Simulation summary

crystal & space group & case & functional & cell volume per atom [Å³/atom] \\
\hline
CuAl2-type FeGe$_2$ & - & +1.6% biaxial strain parallel to (110) & HSEsol & 15 \\
cubic NbMn & Pm$\bar{3}$m, #221 & - & r2SCAN & 14 \\